DFT results

Compound & Space group & Method & Mean bond length between the Al site and its 11 nearest neighbours [Å] \\
\hline
MgAl & C2/m & DFT (r2SCAN) & 2.965 \\